First-principles data

formula, symmetry, system, theory, remark, γ_surf [J/m^2]
MgLaPd, "P-62m, no. 189", "(10-10) surface, film 6.6 angstroms in thickness", r2SCAN+SOC, doubtful: it includes the strain energy of another functional's geometry, 1.0
BaCa2Zn2Ga2, "R-3m, no. 166", "(11-20) surface, film 11.4 angstroms in thickness", r²SCAN, -, 0.8
Sc4Pd2Al, "R-3m, no. 166", "(0001) surface, film 7.3 angstroms in thickness", MS-B86bl, -, 0.9
HfZr4C4, "I4/m, no. 87", "(100) surface, film 11.1 angstroms in thickness", HSE06, doubtful: it includes the strain energy of another functional's geometry, 2.3
stannic oxide, "Fd-3m, no. 227", "(001) surface, film 6.7 angstroms in thickness", LDA, doubtful: it includes the strain energy of another functional's geometry, 1.2
Cr5Ir, P4/mmm, "(110) surface, 6.0 Å film", r²SCAN, doubtful: it includes the strain energy of another functional's geometry, 2.6
V8N, P42/mnm, "(100) surface, 12.9 Å film", r²SCAN, -, 2.9
HfTiGe, "P-62m, no. 189", "(10-10) surface, film 18.2 angstroms in thickness", HSE06, doubtful: it includes the strain energy of another functional's geometry, 2.4
NiTi, "P2_1/m, no. 11", "(001) surface, film 9.3 angstroms in thickness", EAM (force field), -, 1.7
IrGe, "Pnma, no. 62", "(110) surface, film 6.0 angstroms in thickness", PET-MAD-S 1.6 (machine-learned potential), -, 1.7
Tl2HSBr, "P2_1/m, no. 11", "(100) surface, film 12.0 angstroms in thickness", r2SCAN+rVV10+SOC, doubtful: it includes the strain energy of another functional's geometry, 0.2
Pt10GeSi4, C2/m, "(100) surface, 10.2 Å film", HSE06, doubtful: it includes the strain energy of another functional's geometry, 1.5
ordered Hf0.25Ti0.75As0.5P0.5, "P3m1, no. 156", "(11-20) surface, film 7.1 angstroms in thickness", PBEsol, -, 1.9
Sc2Sb, P4/nmm, "(101) surface, 7.3 Å film", PBEsol, -, 1.6
LaNi2SnP, "P4/nmm, no. 129", "(100) surface, film 10.6 angstroms in thickness", HSEsol, doubtful: it includes the strain energy of another functional's geometry, 1.3
RaAgPoF, P4/nmm, "(100) surface, 9.4 Å film", r²SCAN, -, 0.3